Computed values

aqueous [Hf(C6H4O2)2(H2O)3] (distorted pentagonal bipyramidal, singlet, ligand bound by 4 phenolic O; ligand, in any protonation state: catecholate) was studied in ωB97M-V/SMD//B3LYP-D4 with no outer waters, where its intrinsic atomic orbital charge on Hf equals 1.74 e, its mean intrinsic atomic orbital charge per catecholate ligand equals -1.18 e, its mean intrinsic atomic orbital charge per water ligand equals 0.21 e and its intrinsic atomic orbital charge on the most positive H equals 0.447 e.
the aqueous species Hf(C6H4NO2)(OH)(H2O)5²⁺ (dodecahedral, singlet, ligand bound by 1 carboxyl O and 1 ring N; ligand, in any protonation state: picolinate) was studied in ωB97M-V/SMD//B3LYP-D4 with no outer waters, where its intrinsic atomic orbital charge on Hf equals 1.75 e, its intrinsic atomic orbital charge on the picolinate ligand equals -0.39 e, its mean intrinsic atomic orbital charge per water ligand equals 0.21 e, its intrinsic atomic orbital charge on the hydroxide ligand equals -0.43 e and its intrinsic atomic orbital charge on the most positive H equals 0.447 e.